{"compound": "Na₂Cd₂F₄BrCl", "space_group": "I4mm", "method": "WC", "computed band gap Eg [eV]": 2.70}
{"compound": "ZrTiN₂O", "space_group": "C2/m", "method": "hybrid DFT (HSE06)", "computed band gap Eg [eV]": 1.57}
{"compound": "Au₂SiS₃", "space_group": "Cc", "method": "HISS+SOC", "computed band gap Eg [eV]": 3.06}
{"compound": "orthorhombic calcium metagermanate perovskite", "system": "+1% strain along [001], no Poisson relaxation", "method": "hybrid DFT (HSE06)", "computed band gap Eg [eV]": 3.80}